First-principles data

- Bi-for-Se substitution in suspended single-layer SnSe with puckered (phosphorene-like) structure: HSE06 stable defect charge q (EF = midgap) -1 e, highest accessible stable charge state q 1 e, most negative stable charge state -1 e